First-principles data

formula	symmetry	case	theory	remark	result	lab value
SrHgTi2O6	No. 137	gap: HSE06, wavelength: 589, thickness: 500	HSE06 (with r2SCAN's spin-orbit coupling added)	-	computed band gap with spin-orbit coupling 3.03 eV; computed excess of the least direct gap over the band gap with spin-orbit coupling 0.00 eV	-
cubic hafnium(IV) nitride	-	temperature: 300, bands: hse06, carriers: electrons, doping: 19	derived from HSE06 and from r2SCAN's bands fitted to HSE06's (with spin-orbit coupling)	-	computed band gap with spin-orbit coupling 1.83 eV	band gap 1.8 eV (cubic (c-Hf3N4))
TlSmSe2	No. 166	temperature: 300, carriers: holes, doping: 19	r2SCAN's bands with HSE06's correction to the gap (with spin-orbit coupling)	4f levels left out	computed band gap with spin-orbit coupling 1.64 eV	-
PdPt2S6	No. 14	temperature: 300, bands: hse06, carriers: holes, doping: 19	derived from HSE06 and from r2SCAN's bands fitted to HSE06's (with spin-orbit coupling)	-	computed band gap with spin-orbit coupling 2.23 eV	-
Rb2Sn2O3	No. 166	-	r2SCAN's bands with HSE06's correction to the gap (with spin-orbit coupling)	-	computed band gap with spin-orbit coupling 1.70 eV	-
MgBe2N2	P-3m1	temperature: 300, carriers: holes, doping: 19	derived from HSE06 and from r2SCAN's bands with HSE06's correction to the gap (with spin-orbit coupling)	-	computed band gap with spin-orbit coupling 5.41 eV	-
lutetium oxyselenide	No. 164	temperature: 300, carriers: electrons, doping: 19	r2SCAN's bands with HSE06's correction to the gap (with spin-orbit coupling)	-	computed band gap with spin-orbit coupling 2.85 eV	-